First-principles data

| Compound | System | Method | 7th shortest Ge–O interatomic distance [Å] | Spring constant along the line from germanium to the 7th closest oxygen atom [eV/Å²] |
|---|---|---|---|---|
| baddeleyite (zirconium(IV) oxide) | Ge dopant on a Zr site (Ge_Zr), charge state q = 0 | r²SCAN | 2.86 | -1.6 |